DFT results

- adsorbate-free Ru (0001) facet, surface Ru atom (bonded to 9 Ru, and to C of the adsorbate; level with the adsorbate-free surface's top heavy atom) beside intact adsorbed benzaldehyde, surface concentration Γ = 0.99 nm⁻²: r²SCAN+rVV10 minimum Ru–Ru bond length 2.61 Å, upper end of the Ru–Ru bond-length range 2.74 Å, Ru–C bond length to the adsorbate 2.19 Å